When Fe3CoAl4 in P4/mmm is calculated with r2SCAN, the mean Bader charge (Fe) is -1.42 e, the mean Bader charge (Co) is -2.25 e and the mean Bader charge (Al) is 1.63 e.
We ran r2SCAN on orthorhombic Hf₂RhIr in Cmcm and found that its mean interband ε2 from 800 to 2500 nm is 33.
When monoclinic CaCuF₅ in C2/c is calculated with r2SCAN, the distance to the next valence band of its spin is 0.04 eV.
We ran r2SCAN on NbNiZn in P-62m and found that its states at the Fermi level is 0.47 per eV per atom.